{"formula": "In3TiSn2O6", "sg": "C2/c", "xc": "HSE06", "remark": "doubtful: it includes the strain energy of another functional's geometry", "energy of formation [eV/atom]": -1.37}
{"formula": "triclinic BaSrY2O5", "sg": "P1", "xc": "M06", "calculated band gap [eV]": 5.35}
{"formula": "orthorhombic ZnPb3Se2Te2", "sg": "Cmmm", "xc": "M06-HF", "remark": "doubtful: the step to a band edge, which was taken from another method's bands, may not hold here", "calculated smallest direct gap [eV]": 5.688}
{"formula": "tetragonal CrCo3", "sg": "I4/mmm", "case": "biaxial ε∥ = +1%, (001) plane", "xc": "PBEsol", "remark": "doubtful", "lattice constant a [Å]": 3.482, "lattice constant c [Å]": 6.819, "density [g/cm³]": 9.193, "mean distance to the nearest neighbour [Å]": 2.437, "shortest distance from Cr to its first shell of neighbours [Å]": 2.437, "longest distance from Cr to its first shell of neighbours [Å]": 2.462}